Simulation summary

## Sn₅PbS₂Se₂Te₂ (Amm2, no. 38)
r2SCAN+SOC results
ΔEf: -0.3 eV/atom

## Co₃NiRu₄ (Im3̄m, no. 229)
r2SCAN meta-GGA results
calculated energy band gap: 0.0 eV